| Formula | System | Theory | Remark | Result |
|---|---|---|---|---|
| amorphous Si3N4 with 4.3 NH2 and 4.3 NH per nm² | reaction [C5H9O2]* + MoO2Cl2 → Cl* + [C5H9O2]MoO2Cl at a full inhibitor layer of pivalic acid (bound by tBuCOOH + NH2* → C5H9O2* + NH3; 3.4 per nm²), less one molecule per cell,, 1.16 nm² cell | HSE06-D3(BJ)//r2SCAN+rVV10 | not checked against measurements; its edge-sharing tetrahedra may be unusually reactive; one patch of a glass that a learned potential made; the slab has a lower form | adsorbed-product state energy with respect to the isolated reactants -0.27 eV; E(separated products) − E(separated reactants) 0.34 eV |
| CH3NH2* dissociation into CH3* and NH2* on Cu(111) | - | r2SCAN+rVV10//rev-vdW-DF2 | not checked against measurements | ΔE of reaction with adsorbates at infinite separation 0.40 eV |
| reaction Mo(PhEt)2* + O* → Mo(cyclo[C(CHCH3)CHCHCHCHCH])(PhEt)* + OH* on Mo(110) | PhEt: ethylbenzene | RPBE//rev-vdW-DF2 | this method puts whole depositions too far uphill | ΔE of reaction with adsorbates at infinite separation -1.07 eV |
| clean TiN(100) surface | reaction C6H6 → C6H5* + H* (by C-H scission, on the surface's metal atoms), surface cell area 1.16 nm² | optB88-vdW//r2SCAN+rVV10 | not checked against measurements; its electronic state is in doubt | adsorbed-product state energy with respect to the isolated reactants 0.44 eV |
| the reaction cyclo[CCH(O)CH2CH2CCHCH2CH]* + O* → cyclo[CCH(O)CH2CH2CCHCHCH]* + OH* on Rh(211) | - | RPBE//rev-vdW-DF2 | not checked against measurements | ΔE of reaction with adsorbates at infinite separation -0.71 eV |
| decomposition of surface-bound CH3C(CH2)N to surface-bound CH3CN and CH2 on silicon-terminated CoSi2(111) | - | r2SCAN+rVV10//rev-vdW-DF2 | not checked against measurements | ΔE of reaction with adsorbates at infinite separation 0.73 eV |
| reaction Al(CH3)2(Cp)* → Al(CH3)(Cp)* + CH3* on Al/Co-terminated CoAl(110) | - | RPBE//rev-vdW-DF2 | this method puts whole depositions too far uphill | ΔE of reaction with adsorbates at infinite separation -1.49 eV |
| decomposition of surface-bound cyclo[CH(SiI3)CHCHCHCH] to surface cyclopentadienyl and surface SiI3 on TaSi2(10-12) terminated by Si | - | rev-vdW-DF2 | not checked against measurements | ΔE of reaction with adsorbates at infinite separation -0.70 eV |
| otherwise clean Si(001)-2×1 having one As atom as dimer partner of the first atom | reaction Cl* + H* → HCl(g) (recombinative desorption) at neighbouring atoms of two dimers in one row (Si-Cl and Si-H), 2.36 nm² supercell | r2SCAN+rVV10 | not checked against measurements | E_rxn to fully separated products 3.01 eV; ΔE_rxn (adsorbed products, before desorption) 3.04 eV; E_des of the gaseous product -0.03 eV |
| F-passivated Ge(111) | reaction H(g) + F* → HF(g) (abstraction by a radical) at a surface Ge atom, 1.25 nm² supercell | RPBE//r2SCAN+rVV10 | not checked against measurements | E(separated products) − E(separated reactants) -1.99 eV |
| clean tungsten (110) surface | reaction SiH2(NEt2)2 → SiH2(NEt2)* + NEt2* (SiH2(NEt2)2 = bis(diethylamino)silane) at a full inhibitor layer of (dimethylamino)trimethylsilane (bound by SiMe3(NMe2) → SiC5H14N* + ½ H2; 2.0 per nm²), surface cell area 1.48 nm² | optB88-vdW//r2SCAN+rVV10 | not checked against measurements; other bonds change too; the inhibitors move aside, over an unknown barrier | adsorbed-product state energy with respect to the isolated reactants -1.27 eV |
| Si(100)-(2×1) surface with every surface dimer terminated by one H per atom | etch step (*Si)2(*SiH)Si(OH) + OH(g) → Si-O-Si, with the radical bridging the two atoms whose bond has parted (OH• breaking the Si-Si dimer bond), 1.18 nm² supercell | HSE06-D3(BJ)//r2SCAN+rVV10 | not checked against measurements; its electronic state is in doubt | reaction energy from the separated reactants to the product -2.70 eV |